DFT results

Formula  Space group  Case  Theory  Remark  Result
2H-molybdenum disulphide  -  P at an interstitial site, using elemental reference phases for the atomic chemical potentials  r2SCAN+rVV10 with HSE06 band edges  a lower state may be missing; not checked against measurements  formation energy for EF in the middle of the band gap 2.89 eV; equilibrium charge state for a mid-gap Fermi level -1 e
Cu (copper)  Fm-3m, No. 225  Cl hopping between interstitial positions  r2SCAN  not checked against measurements; the small cell strains the interstitial, raising its energy; the small cell strains the saddle, raising its energy  Em (3D diffusion, without ZPE) 0.32 eV; zero-point-corrected energy barrier to three-dimensional migration 0.31 eV
B-substituted wurtzite GaN (16.7% cation-site substitution)  -  (0001) growth plane, +2% biaxial strain, disorder represented by a single quasi-random Ga40B8N48 supercell  r2SCAN  not checked against measurements  lattice parameter a 3.138 Å; c-axis lattice constant 4.982 Å
Ag (elemental silver)  Fm-3m, No. 225  F at an interstitial site  LAK + defect scattering theory  -  residual resistivity per atomic percent in the dilute limit 3.29 μΩ cm per at.%
H-covered Si(001)-(2×1) with unrebonded SB step edges, apart from the reacting sites  -  reaction SiH2Cl2(g) → SiH2Cl* + Cl* (dissociative adsorption) at two neighbouring atoms of a step's edge (bare Si and bare Si), surface cell area 4.73 nm²  RPBE//r2SCAN+rVV10  r2SCAN+rVV10 missed its lab check on barriers; a spin crossing wasn't calculated  activation energy with respect to the adsorbed reactant 0.35 eV; TS energy vs. separated reactants 0.61 eV; reverse barrier height Eb,rev 1.99 eV; maximum uphill energy along the reaction pathway, from any state to any later one 0.61 eV
one additional Mo atom in an amorphous borosilicate network with four B atoms per 15 Si atoms  -  +3 charge state, Fermi level at the middle of the gap, averaged over supercells using the most stable site in each  r2SCAN+rVV10 on r2SCAN geometries  not checked against measurements; the glass is a bond-switching model  solution energy relative to bulk Mo 8.75 eV; solution energy relative to a free Mo atom 2.77 eV
baddeleyite-type hafnia  -  N at an interstitial site paired with N at an interstitial site, charge +1, spin 1/2, about C1 symmetry, nucleus: N with 1 N at 1.31 Å, 1 O at 1.44 Å and 3 Hf at 2.31 to 2.64 Å, part of the defect, 1.31 Å from the atom with the most spin  HSE06  this charge is never the stable one  principal component of A(¹⁴N) with the smallest absolute value 2.77 MHz; ¹⁴N A-tensor eigenvalue of intermediate magnitude 4.75 MHz; A(¹⁴N) principal value (largest in magnitude) 56.4 MHz; core polarisation term of the ¹⁴N isotropic HFCC -15.9 MHz
amorphous SiO2 with 4.1 OH/nm²  -  reaction O-H* + Mo(cht)(CO)3 → O-Mo(CO)3(cht·H)* (Mo(cht)(CO)3 = tricarbonyl(cycloheptatriene)molybdenum) at a full inhibitor layer of acetic acid (bound by AcOH + OH* → C2H3O2* + H2O; 3.4 per nm²), less one molecule per cell,, 1.45 nm² surface unit cell, gas-phase pressure of 10 Pa  transition-state theory on optB88-vdW//r2SCAN+rVV10  not checked against measurements; one patch of a glass that a learned potential made; the product can fall back, so it assumes a further step that takes 1 s; the slab has a lower form; with estimated vibrations  log10 of the site-normalised net rate (s⁻¹) at 150 °C, parallel reactions not considered -7.1; log10 of the site-normalised net rate (s⁻¹) at 250 °C, parallel reactions not considered -8.4; log10 of the site-normalised net rate (s⁻¹) at 350 °C, parallel reactions not considered -9.3